Crystal	System	Functional	Remark	Result
gaseous Ta(NtBu)(NEtMe)3⁻	doublet, anion of: (tert-butylimido)tris(ethylmethylamido)tantalum (TBTEMT)	ωB97X-D3(BJ)	the ion is at best metastable	Hirshfeld charge of the tantalum atom 0.56 e; Hirshfeld charge q(NtBu) -0.55 e; least positive Hirshfeld charge on one ethylmethylamido ligand -0.37 e; most positive Hirshfeld charge on one ethylmethylamido ligand -0.29 e; Hirshfeld atomic spin population of tantalum 0.75; Hirshfeld spin population (N_α − N_β) of the tBuN moiety 0.03
gaseous TaCl5(SMe2)	name: pentachloro(dimethyl sulfide)tantalum	ωB97X-D3(BJ)	-	Hirshfeld charge of the tantalum atom 0.52 e; lowest Hirshfeld (stockholder) charge at any one chlorine centre -0.18 e; most positive stockholder (Hirshfeld) charge of any Cl atom -0.11 e; Hirshfeld charge on the dimethyl sulfide ligand 0.26 e
gaseous TaCl4(NSi2H6)⁻	doublet, anion of: tetrachloro(disilylamido)tantalum	ωB97X-D3(BJ)	-	Hirshfeld charge of the tantalum atom 0.48 e; lowest Hirshfeld (stockholder) charge at any one chlorine centre -0.28 e; most positive stockholder (Hirshfeld) charge of any Cl atom -0.27 e; Hirshfeld charge on the disilylamido ligand -0.37 e; Hirshfeld atomic spin population of tantalum 0.77; lowest spin population on an individual chlorine atom from Hirshfeld analysis 0.05
gaseous TaF2Cl3⁺	doublet, cation of: trichlorodifluorotantalum	ωB97X-D3(BJ)	-	Hirshfeld charge of the tantalum atom 0.90 e; Hirshfeld atomic charge of each F -0.13 e; lowest Hirshfeld (stockholder) charge at any one chlorine centre 0.08 e; most positive stockholder (Hirshfeld) charge of any Cl atom 0.13 e; Hirshfeld atomic spin population of tantalum 0.01; integrated spin density on each F atom (Hirshfeld partitioning) 0.00
gaseous Ta(NEt)I3⁻	doublet, anion of: (ethylimido)triiodotantalum	ωB97X-D3(BJ)	-	Hirshfeld charge of the tantalum atom 0.30 e; Hirshfeld charge on the ethylimido ligand -0.36 e; lowest Hirshfeld (stockholder) charge at any one iodine centre -0.33 e; most positive stockholder (Hirshfeld) charge of any I atom -0.28 e; Hirshfeld atomic spin population of tantalum 0.80; Hirshfeld spin population on the ethylimido ligand -0.02
gaseous TaF3Cl2	name: dichlorotrifluorotantalum	ωB97X-D3(BJ)	-	Hirshfeld charge of the tantalum atom 0.83 e; lowest Hirshfeld (stockholder) charge at any one fluorine centre -0.22 e; most positive stockholder (Hirshfeld) charge of any F atom -0.19 e; Hirshfeld atomic charge of each Cl -0.10 e
gaseous TaFCl4⁻	doublet, anion of: tetrachlorofluorotantalum	ωB97X-D3(BJ)	-	Hirshfeld charge of the tantalum atom 0.47 e; Hirshfeld charge of the fluorine atom -0.23 e; lowest Hirshfeld (stockholder) charge at any one chlorine centre -0.35 e; most positive stockholder (Hirshfeld) charge of any Cl atom -0.26 e; Hirshfeld atomic spin population of tantalum 0.78; Hirshfeld atomic spin population of fluorine 0.00
gaseous TaOBr2	name: dibromooxotantalum	ωB97X-D3(BJ)	-	Hirshfeld charge of the tantalum atom 0.62 e; Hirshfeld charge of the oxygen atom -0.37 e; Hirshfeld atomic charge of each Br -0.13 e; Hirshfeld atomic spin population of tantalum 0.98; Hirshfeld atomic spin population of oxygen -0.01; integrated spin density on each Br atom (Hirshfeld partitioning) 0.01
gaseous TaHCl4⁻	doublet, anion of: tetrachlorohydridotantalum	ωB97X-D3(BJ)	-	Hirshfeld charge of the tantalum atom 0.36 e; Hirshfeld charge of the hydrogen atom -0.15 e; lowest Hirshfeld (stockholder) charge at any one chlorine centre -0.36 e; most positive stockholder (Hirshfeld) charge of any Cl atom -0.25 e; Hirshfeld atomic spin population of tantalum 0.81; Hirshfeld atomic spin population of hydrogen 0.01
gaseous Ta(NtBu)Cl3⁻	doublet, anion of: (tert-butylimido)trichlorotantalum	ωB97X-D3(BJ)	-	Hirshfeld charge of the tantalum atom 0.41 e; Hirshfeld charge q(NtBu) -0.41 e; lowest Hirshfeld (stockholder) charge at any one chlorine centre -0.35 e; most positive stockholder (Hirshfeld) charge of any Cl atom -0.29 e; Hirshfeld atomic spin population of tantalum 0.82; Hirshfeld spin population (N_α − N_β) of the tBuN moiety -0.01
gaseous TaCl5(NH3)	name: amminepentachlorotantalum	ωB97X-D3(BJ)	-	Hirshfeld charge of the tantalum atom 0.56 e; lowest Hirshfeld (stockholder) charge at any one chlorine centre -0.18 e; most positive stockholder (Hirshfeld) charge of any Cl atom -0.10 e; q_Hirshfeld(NH3) 0.27 e
gaseous TaCl2Br2	name: dibromodichlorotantalum	ωB97X-D3(BJ)	-	Hirshfeld charge of the tantalum atom 0.48 e; Hirshfeld atomic charge of each Cl -0.13 e; Hirshfeld atomic charge of each Br -0.11 e; Hirshfeld atomic spin population of tantalum 0.77; integrated spin density on each Cl atom (Hirshfeld partitioning) 0.06; integrated spin density on each Br atom (Hirshfeld partitioning) 0.06
gaseous Ta(NtBu)(NEtMe)2⁻	singlet, anion of: (tert-butylimido)bis(ethylmethylamido)tantalum	ωB97X-D3(BJ)	-	Hirshfeld charge of the tantalum atom 0.20 e; Hirshfeld charge q(NtBu) -0.53 e; Hirshfeld charge on each ethylmethylamido ligand -0.33 e
gaseous TaPhF4⁻	doublet, anion of: tetrafluoro(phenyl)tantalum	ωB97X-D3(BJ)	-	Hirshfeld charge of the tantalum atom 0.67 e; Hirshfeld charge on the phenyl ligand -0.44 e; lowest Hirshfeld (stockholder) charge at any one fluorine centre -0.31 e; most positive stockholder (Hirshfeld) charge of any F atom -0.30 e; Hirshfeld atomic spin population of tantalum 0.59; Hirshfeld spin population on the phenyl ligand 0.30
gaseous Ta(SH)4	name: tetrakis(sulfanyl)tantalum	ωB97X-D3(BJ)	-	Hirshfeld charge of the tantalum atom 0.41 e; least positive Hirshfeld charge on one sulfanyl ligand -0.11 e; most positive Hirshfeld charge on one sulfanyl ligand -0.10 e; Hirshfeld atomic spin population of tantalum 0.77; lowest Hirshfeld spin population on one sulfanyl ligand 0.05; highest Hirshfeld spin population on one sulfanyl ligand 0.06
gaseous TaF⁺	quartet, cation of: tantalum monofluoride	ωB97X-D3(BJ)	-	Hirshfeld charge of the tantalum atom 1.09 e; Hirshfeld charge of the fluorine atom -0.09 e; Hirshfeld atomic spin population of tantalum 3.00; Hirshfeld atomic spin population of fluorine 0.00
gaseous Ta(NEt)Cl3	name: trichloro(ethylimido)tantalum	ωB97X-D3(BJ)	-	Hirshfeld charge of the tantalum atom 0.63 e; Hirshfeld charge on the ethylimido ligand -0.18 e; Hirshfeld atomic charge of each Cl -0.15 e
gaseous TaCl3(NMe2)	name: trichloro(dimethylamido)tantalum	ωB97X-D3(BJ)	-	Hirshfeld charge of the tantalum atom 0.54 e; lowest Hirshfeld (stockholder) charge at any one chlorine centre -0.19 e; most positive stockholder (Hirshfeld) charge of any Cl atom -0.18 e; dimethylamido ligand charge (Hirshfeld) 0.02 e; Hirshfeld atomic spin population of tantalum 0.80; lowest spin population on an individual chlorine atom from Hirshfeld analysis 0.05
gaseous Ta(NtBu)(NEt2)3⁺	doublet, cation of: (tert-butylimido)tris(diethylamido)tantalum (TBTDET)	ωB97X-D3(BJ)	-	Hirshfeld charge of the tantalum atom 0.67 e; Hirshfeld charge q(NtBu) -0.14 e; least positive Hirshfeld charge on one diethylamido ligand 0.01 e; most positive Hirshfeld charge on one diethylamido ligand 0.41 e; Hirshfeld atomic spin population of tantalum -0.05; Hirshfeld spin population (N_α − N_β) of the tBuN moiety 0.16
gaseous TaI	name: tantalum monoiodide	ωB97X-D3(BJ)	a ground state's spin is unsure	Hirshfeld charge of the tantalum atom 0.18 e; Hirshfeld charge of the iodine atom -0.18 e; Hirshfeld atomic spin population of tantalum 3.87; Hirshfeld atomic spin population of iodine 0.13
gaseous Ta(NEtMe)3⁻	doublet, anion of: tris(ethylmethylamido)tantalum	ωB97X-D3(BJ)	the ion is at best metastable	Hirshfeld charge of the tantalum atom 0.13 e; least positive Hirshfeld charge on one ethylmethylamido ligand -0.39 e; most positive Hirshfeld charge on one ethylmethylamido ligand -0.37 e; Hirshfeld atomic spin population of tantalum 0.90; lowest Hirshfeld spin population on one ethylmethylamido ligand 0.02; highest Hirshfeld spin population on one ethylmethylamido ligand 0.06
gaseous TaF(OH)⁻	triplet, anion of: fluoro(hydroxo)tantalum	ωB97X-D3(BJ)	a ground state's spin is unsure	Hirshfeld charge of the tantalum atom -0.40 e; Hirshfeld charge of the fluorine atom -0.33 e; Hirshfeld partial charge of the OH fragment -0.27 e; Hirshfeld atomic spin population of tantalum 2.00; Hirshfeld atomic spin population of fluorine 0.00; Hirshfeld spin on the coordinated OH group 0.00
gaseous TaEtCl2	name: dichloro(ethyl)tantalum	ωB97X-D3(BJ)	a ground state's spin is unsure	Hirshfeld charge of the tantalum atom 0.49 e; Hirshfeld charge of the ethyl ligand -0.15 e; Hirshfeld atomic charge of each Cl -0.17 e; Hirshfeld atomic spin population of tantalum 1.83; Hirshfeld-integrated spin density on the ethyl moiety 0.10; integrated spin density on each Cl atom (Hirshfeld partitioning) 0.02
gaseous Ta(OEt)4	name: tetraethoxotantalum	ωB97X-D3(BJ)	-	Hirshfeld charge of the tantalum atom 0.70 e; least positive Hirshfeld charge on one ethoxo ligand -0.19 e; most positive Hirshfeld charge on one ethoxo ligand -0.17 e; Hirshfeld atomic spin population of tantalum 0.83; Hirshfeld spin population on each ethoxo ligand 0.04
gaseous TaCl4Br	name: bromotetrachlorotantalum	ωB97X-D3(BJ)	-	Hirshfeld charge of the tantalum atom 0.58 e; lowest Hirshfeld (stockholder) charge at any one chlorine centre -0.16 e; most positive stockholder (Hirshfeld) charge of any Cl atom -0.10 e; Hirshfeld charge of the bromine atom -0.07 e
gaseous TaHF3⁺	singlet, cation of: trifluorohydridotantalum	ωB97X-D3(BJ)	-	Hirshfeld charge of the tantalum atom 1.30 e; Hirshfeld charge of the hydrogen atom -0.02 e; Hirshfeld atomic charge of each F -0.09 e
gaseous TaBr5⁻	doublet, anion of: tantalum pentabromide	ωB97X-D3(BJ)	-	Hirshfeld charge of the tantalum atom 0.33 e; lowest Hirshfeld (stockholder) charge at any one bromine centre -0.33 e; most positive stockholder (Hirshfeld) charge of any Br atom -0.20 e; Hirshfeld atomic spin population of tantalum 0.78; lowest spin population on an individual bromine atom from Hirshfeld analysis 0.00; highest Br Hirshfeld spin population 0.06
gaseous TaF(OH)⁺	triplet, cation of: fluoro(hydroxo)tantalum	ωB97X-D3(BJ)	-	Hirshfeld charge of the tantalum atom 1.13 e; Hirshfeld charge of the fluorine atom -0.15 e; Hirshfeld partial charge of the OH fragment 0.02 e; Hirshfeld atomic spin population of tantalum 1.95; Hirshfeld atomic spin population of fluorine 0.03; Hirshfeld spin on the coordinated OH group 0.02
gaseous Ta(NtBu)(OH)⁺	doublet, cation of: (tert-butylimido)(hydroxo)tantalum	ωB97X-D3(BJ)	-	Hirshfeld charge of the tantalum atom 1.03 e; Hirshfeld charge q(NtBu) 0.00 e; Hirshfeld partial charge of the OH fragment -0.03 e; Hirshfeld atomic spin population of tantalum 1.02; Hirshfeld spin population (N_α − N_β) of the tBuN moiety -0.02; Hirshfeld spin on the coordinated OH group 0.01
gaseous TaBr5⁺	doublet, rearranged, cation of: tantalum pentabromide	ωB97X-D3(BJ)	-	Hirshfeld charge of the tantalum atom 0.51 e; lowest Hirshfeld (stockholder) charge at any one bromine centre 0.05 e; most positive stockholder (Hirshfeld) charge of any Br atom 0.14 e; Hirshfeld atomic spin population of tantalum 0.01; lowest spin population on an individual bromine atom from Hirshfeld analysis 0.00; highest Br Hirshfeld spin population 0.49
gaseous Ta(GeH3)Cl4	name: tetrachloro(germyl)tantalum	ωB97X-D3(BJ)	-	Hirshfeld charge of the tantalum atom 0.51 e; Hirshfeld charge on the germyl ligand -0.05 e; lowest Hirshfeld (stockholder) charge at any one chlorine centre -0.12 e; most positive stockholder (Hirshfeld) charge of any Cl atom -0.11 e
gaseous TaOF2⁻	singlet, anion of: difluorooxotantalum	ωB97X-D3(BJ)	-	Hirshfeld charge of the tantalum atom 0.14 e; Hirshfeld charge of the oxygen atom -0.51 e; Hirshfeld atomic charge of each F -0.31 e